Calculations on antiperovskite Ti$_{3}$TlC with r²SCAN yield a shear modulus of 82 GPa and a Young's modulus (Y) of 209 GPa.
In the lab, BaNb2O6 (orthorhombic) shows a static permittivity of 30 (ceramic, microwave frequency). Calculations on barium metaniobate (C222$_{1}$) with HSE06 yield a low-frequency dielectric constant of 48.5.